First-principles data

HISS + transition-state theory with a kT/h prefactor predicts that a regular O atom near the interface of amorphous Al2O3 on amorphous InGaZnO4 (2.4 Å into the amorphous InGaZnO4 from interface 1, total charge +1, reaction: O-H → H on another O, sought towards the channel's middle) (remark: one path at one site in one model; may include a change elsewhere in the stack; not checked against measurements) has a log10 of the ZPE-corrected forward rate constant in s⁻¹ at 125 °C of 9.7 and a log10 of the ZPE-corrected forward rate constant in s⁻¹ at 400 °C of 11.2.

HSE06 + transition-state theory with a kT/h prefactor gives a Ge dangling bond (backed by three Ge) near the interface of GeO2 on Ge(001) (1.5 Å into the Ge from interface 2, total charge +1, reaction: Ge-H + H in a bond of the channel → bare Ge + H2) (remark: one path at one site in one model; an end point may not be fully relaxed; more than one step, with one saddle converged; not checked against measurements) a log10 of the ZPE-corrected forward rate constant in s⁻¹ at 125 °C of 4.4 and a log10 of the ZPE-corrected forward rate constant in s⁻¹ at 400 °C of 8.1.

RPBE + transition-state theory with a kT/h prefactor gives a Si dangling bond (backed by one Ge, one O and one Si) near the interface of HfO2/SiO2 on Si0.75Ge0.25(001) strained to Si (0.6 Å into the Si0.75Ge0.25 from interface 1, the upper (001) face of Si0.75Ge0.25 against SiO2, total charge 0, reaction: Si• + H2S → Si-SH + H) (remark: one path at one site in one model; the released atom ends up bonded, not free; more than one step, with one saddle converged; not checked against measurements) a log10 of the ZPE-corrected forward rate constant in s⁻¹ at 125 °C of 10.7, a log10 of the ZPE-corrected forward rate constant in s⁻¹ at 400 °C of 11.9, a log10 of the reverse-reaction rate per second with zero-point vibrational energy correction, 125 °C of 8.7 and a log10 of the reverse-reaction rate per second with zero-point vibrational energy correction, 400 °C of 10.6.

r²SCAN + transition-state theory with a kT/h prefactor gives normal Al-O bond near the interface of a-Al2O3 on a-SiO2 (0.6 Å into the amorphous Al2O3 from interface 1, total charge 0, reaction: Al-O + H2 → Al-H + H-O) (remark: one path at one site in one model; not checked against measurements) a log10 of the ZPE-corrected forward rate constant in s⁻¹ at 125 °C of -12.7, a log10 of the ZPE-corrected forward rate constant in s⁻¹ at 400 °C of -2.0, a log10 of the reverse-reaction rate per second with zero-point vibrational energy correction, 125 °C of 5.7 and a log10 of the reverse-reaction rate per second with zero-point vibrational energy correction, 400 °C of 8.9.